clean Ru(101̄0) surface, (dimethylamino)trimethylsilane adsorbed, 0.92 nm² cell
functional: r2SCAN+rVV10
remark: r2SCAN+rVV10's magnetism here may be an artefact
closest approach of the molecule's N to any surface Ru atom: 2.30 angstrom
maximum Si-N bond elongation upon adsorption: 5 %
adsorbate net charge from Bader analysis: 0.03 e